First-principles data

Na2AgSiO4 [No. 15]
functional: r2SCAN meta-GGA
largest atomic moment: 0.37 μB
magnetisation: 0.00 T
lead of parallel spins over the best other order: -58 meV per magnetic atom

AcSbS3 [Pnma], no spin
functional: r2SCAN+rVV10
volume: 24.5 Å³ per atom

Hf2MnAl3 [R-3m], (12-32) surface
functional: r2SCAN meta-GGA
surface energy: 2.01 J/m²

Ti3N2 (11-26) [No. 167]
functional: r2SCAN meta-GGA
surface energy: 2.46 J/m²

TaMn7Ni8Sb8 [No. 216]
functional: r2SCAN meta-GGA
bulk modulus: 118 GPa

Cr2InAs3 [No. 187]
functional: r2SCAN meta-GGA
largest atomic moment: 3.05 μB
magnetisation: 0.00 T
size of the spin polarisation at Fermi level: 0.00 %
lead of parallel spins over the best other order: -89 meV per magnetic atom

BaGa2MoS6 [No. 15]
functional: r2SCAN meta-GGA
formation energy: -1.05 eV per atom

CaMgCoNi3 [No. 160]
functional: DFT (PBEsol)
volume: 13.8 Å³ per atom

AsTeF [No. 36]
functional: r2SCAN+rVV10
computed least direct gap: 0.58 eV

AgTaSb2S6 [No. 166]
functional: r2SCAN+rVV10
density: 4.43 g/cm³
energy above competing phases: 182 meV/atom
cohesive energy: 3.94 eV/atom

SrCrSnAs2 [No. 57]
functional: r2SCAN+rVV10
volume: 24.2 Å³ per atom

Co4(CN2)N3 (100) [No. 115]
functional: r2SCAN meta-GGA
surface energy: 1.16 J/m²

LiBe4N3 [Cmcm]
functional: r2SCAN meta-GGA
formation energy: -1.04 eV per atom

Co2Te3 [No. 12], double counting: fixed, bands: pbesol, kelvin: 600
functional: PBEsol+DMFT at 600 K with a fixed double counting, paramagnetic
paramagnet's gap by DMFT: 0.0 eV
mass enhancement by DMFT: 1.98
electronic heat capacity coefficient γ by DMFT, per formula unit: 12.1 mJ/(mol K²)
paramagnet's largest lasting local moment along one axis by DMFT: 0.94 μB
largest instantaneous local moment along one axis by DMFT: 1.58 μB

Cu4(SO4)Se [No. 85]
functional: r2SCAN+rVV10
formation energy: -0.68 eV per atom

Al6MoO12 (10-14) [No. 148]
functional: r2SCAN meta-GGA
surface energy: 1.78 J/m²

FeCo2RhPd2 [No. 38]
functional: r2SCAN meta-GGA
formation energy: -0.04 eV per atom

CaCePaO5F [No. 8]
functional: HSE06 hybrid DFT
computed band gap: 3.70 eV

Y2Zn2Se5 [No. 8]
functional: r2SCAN+rVV10
volume: 25.8 Å³ per atom

LiBaAcIrO6 [No. 216]
functional: r2SCAN meta-GGA
density: 8.54 g/cm³
energy above competing phases: -28 meV/atom
cohesive energy: 5.45 eV/atom

FeRuO4 [No. 14]
functional: r2SCAN meta-GGA
density: 5.91 g/cm³
cohesive energy: 5.05 eV/atom

VWSn2 [No. 51]
functional: r2SCAN meta-GGA
volume: 23.0 Å³ per atom

Mg2Al2O5 [No. 166]
functional: r2SCAN meta-GGA
computed band gap: 2.88 eV

Sb2B3N3Te2Br2 [No. 150]
functional: r2SCAN+rVV10
formation energy: -0.88 eV per atom